SrMgCr(PO4)2 [P-1], at 600 K by r²SCAN+U -> κph 1.3 W/m·K, phonon thermal conductivity of the isotopically pure crystal 1.3 W/m·K, lattice contribution to the thermal conductivity with 100 nm grains 1.2 W/m·K, lattice component of thermal diffusivity 0.42 mm²/s, ρc_v 3.06 MJ/(m³ K), heat-capacity-weighted relative anharmonic linewidth (% of phonon frequency) 7.5
orthorhombic SnP2N4 [Cmm2], absolute temperature 300 K by r2SCAN -> phonon thermal conductivity in the a direction inside one 100 nm grain 4.5 W/m·K, b-axis lattice thermal conductivity of a single 100 nm grain 4.2 W/m·K, κL ∥ c (within one 100 nm grain) 4.2 W/m·K
monoclinic Li2AlO4B [P2_1/c], n-type conduction by HSE06 + SOC -> (PF/τ)_max (300 K) 3.2 ×10¹⁰ W/(m K² s), (PF/τ)_max (600 K) 8.8 ×10¹⁰ W/(m K² s), (PF/τ)_max (900 K) 16 ×10¹⁰ W/(m K² s)
orthorhombic Ba5Sb4 [Cmce] by r²SCAN+rVV10 -> axial strain εa (%) at a volume strain of 1% 0.37, percent change in lattice parameter b per 1% change in volume 0.31, Δc/c0 in percent at a ΔV/V0 of 1% 0.32